In5PAs2Sb2 (R3m) / PET-MAD-S 1.6 (machine-learned potential) / formation energy per atom -0.29 eV/atom
SnLaAg (I4/mmm) / DFT-PBEsol / formation energy per atom -0.52 eV/atom
MgPd2Sb (Fm-3m) / r²SCAN-L / formation energy per atom -0.53 eV/atom
ordered AgAlS0.5Te0.5Se (C2) / vdW-DF-cx (remark: doubtful: it includes the strain energy of another functional's geometry) / formation energy per atom -0.54 eV/atom
Zn2CaCs2Se3S (Cm) / PET-OMat-S (machine-learned potential) / formation energy per atom -1.21 eV/atom
Cu6AuSi (P-6m2) / DFT-PBEsol / formation energy per atom -0.06 eV/atom
Sr2KAsO (P4/mmm) / r²SCAN+rVV10 / formation energy per atom -1.72 eV/atom
Pb2SnSe3 (P-3m1) / SevenNet-l3i5 (machine-learned potential) / formation energy per atom -0.52 eV/atom